DFT results

According to r²SCAN+D3(BJ), cyclododecasulfur (S) has a hole effective mass mh* harmonically averaged over directions of 1.134 m₀.

According to DFT-HSE06, orthorhombic MgNa4Se8Si2Zn [Amm2] (remark: doubtful) has a hole effective mass mh* harmonically averaged over directions of 1.036 m₀.

According to DFT-r2SCAN, cubic AsLi3O4 [P-43n] (under biaxial strain of +3% in the (001) plane) has a hole effective mass mh* harmonically averaged over directions of 1.878 m₀, a median photon energy of the optical transitions of 10.71 eV, a strain energy of 8.054 meV/atom and a mean in-plane stress (negative in compression) of 4.275 GPa.

According to LAK, monoclinic AsBrTe [C2/m] (using the TeAsI cell parameters) (remark: doubtful) has a hole effective mass mh* harmonically averaged over directions of 1.016 m₀.

At the r²SCAN+D3(BJ) level, beta-GaS (+0.75% strain applied along the [11-20] axis) shows a hole effective mass mh* harmonically averaged over directions of 0.476 m₀, a strain energy of 0.388 meV/atom and a longitudinal stress in uniaxial tension (+) or compression (−) of 0.874 GPa.

According to r²SCAN+D3(BJ), hexagonal BiCl5 [P63/mmc] (remark: doubtful) has a hole effective mass mh* harmonically averaged over directions of 3.720 m₀.

At the GLLB-SC level, rhombohedral AsBrC [R3m] ((0001)-plane biaxial strain: -1.5%, cell clamped out of plane) shows a hole effective mass mh* harmonically averaged over directions of 1.379 m₀.

At the DFT-r2SCAN level, In4GaAlP6 [Cm] shows a hole effective mass mh* harmonically averaged over directions of 0.219 m₀.

At the DFT (LDA) level, monoclinic benzene (C6H6) [P21/c] (external pressure of 4 GPa) (remark: doubtful) shows a hole effective mass mh* harmonically averaged over directions of 1.727 m₀.

According to SCC-DFTB+LJ (tight binding), C4H6 [C2/m] (-1.5% biaxial strain in the (001) plane) has a hole effective mass mh* harmonically averaged over directions of 2.005 m₀.

At the DFT-r2SCAN level, Sr2CrNbO6 [C2/m] (spins ferromagnetic) (remark: doubtful) shows a hole effective mass mh* harmonically averaged over directions of 2.925 m₀.

According to r²SCAN+D3(BJ), tetragonal Cl6ISb [P-421m] (remark: doubtful) has a hole effective mass mh* harmonically averaged over directions of 4.730 m₀.

At the rVV10 level, triclinic C16H22N2O4S [P1] shows a hole effective mass mh* harmonically averaged over directions of 2.295 m₀.

At the BEEF-vdW level, N [C2/c] (at 4 GPa) (remark: doubtful) shows a hole effective mass mh* harmonically averaged over directions of 3.805 m₀.

According to DFT-r2SCAN, monoclinic Al3BGaN5 [Cm] (remark: doubtful) has a hole effective mass mh* harmonically averaged over directions of 0.666 m₀.

According to TASK, tetragonal As2KMg4P [P4/mmm] (external pressure of 4 GPa) (remark: doubtful) has a hole effective mass mh* harmonically averaged over directions of 0.612 m₀.